At the r2SCAN+rVV10 level, GaOF (space group Pmmn) shows an elastic shear modulus of 56 GPa and a modulus of elasticity in tension of 136 GPa. According to DFT-PBEsol, Ga2Nb5C4 (space group P63/mmc) has an elastic shear modulus of 117 GPa and a modulus of elasticity in tension of 296 GPa. At the DFT (r2SCAN) level, Ti2MoC3 (space group P63/mmc) shows an elastic shear modulus of 216 GPa and a modulus of elasticity in tension of 521 GPa. According to DFT (r2SCAN), Pd4Zr3P3 (space group Pnma) has an elastic shear modulus of 75 GPa and a modulus of elasticity in tension of 198 GPa. At the DFT (r2SCAN) level, CsBa2TcO6 (space group P21/c) shows an elastic shear modulus of 25 GPa and a modulus of elasticity in tension of 66 GPa. At the DFT (r2SCAN) level, Ta2ScC3 (space group P-3m1) shows an elastic shear modulus of 210 GPa and a modulus of elasticity in tension of 501 GPa. At the r2SCAN+rVV10 level, RuHg10PbSe4S8 (space group P1) shows an elastic shear modulus of 15 GPa and a modulus of elasticity in tension of 39 GPa. According to DFT (r2SCAN), RuSrO4 (space group P-6) has an elastic shear modulus of 29 GPa and a modulus of elasticity in tension of 66 GPa. At the r2SCAN+rVV10 level, Zn4Sb2Te3 (space group P2221) shows an elastic shear modulus of 23 GPa and a modulus of elasticity in tension of 59 GPa. According to DFT (r2SCAN), KMn4Se8 (space group R-3m) has an elastic shear modulus of 20 GPa and a modulus of elasticity in tension of 52 GPa. At the DFT (r2SCAN) level, Ge3SiO8 (space group C2/m) shows an elastic shear modulus of 165 GPa and a modulus of elasticity in tension of 410 GPa. According to DFT (r2SCAN), TlLa7 (space group Fm-3m) has an elastic shear modulus of 13 GPa and a modulus of elasticity in tension of 33 GPa. According to DFT (r2SCAN), Zr10In3Li2N15 (space group C2) has an elastic shear modulus of 122 GPa and a modulus of elasticity in tension of 307 GPa. At the DFT (r2SCAN) level, NiTbSiH2 (space group P63/mmc) shows an elastic shear modulus of 78 GPa and a modulus of elasticity in tension of 193 GPa. At the DFT (r2SCAN) level, MnCo6B3 (space group P63mc) shows an elastic shear modulus of 93 GPa and a modulus of elasticity in tension of 247 GPa. According to r2SCAN+rVV10, Li2ZnGeSe2S2 (space group Pc) has an elastic shear modulus of 20 GPa and a modulus of elasticity in tension of 51 GPa. According to r2SCAN+rVV10, CuAcTeSe (space group P21/c) has an elastic shear modulus of 31 GPa and a modulus of elasticity in tension of 78 GPa. According to DFT (r2SCAN), IrRu3Te8 (space group R-3) has an elastic shear modulus of 86 GPa and a modulus of elasticity in tension of 208 GPa. According to DFT (r2SCAN), TaLaC2 (space group Pnma) has an elastic shear modulus of 79 GPa and a modulus of elasticity in tension of 202 GPa. At the DFT (LDA) level, MgRuSi (space group P4/nmm) shows an elastic shear modulus of 55 GPa and a modulus of elasticity in tension of 144 GPa. According to r2SCAN+D4, Al2GeSe4 (space group P-3m1) has an elastic shear modulus of 19 GPa and a modulus of elasticity in tension of 48 GPa. According to DFT (r2SCAN), TiHf6ScN10 (space group C2/m) has an elastic shear modulus of 138 GPa and a modulus of elasticity in tension of 348 GPa. According to DFT (r2SCAN), PtRhP (space group F-43m) has an elastic shear modulus of 44 GPa and a modulus of elasticity in tension of 123 GPa. At the r2SCAN+rVV10 level, Al3In3SiS8 (space group P4222) shows an elastic shear modulus of 22 GPa and a modulus of elasticity in tension of 53 GPa.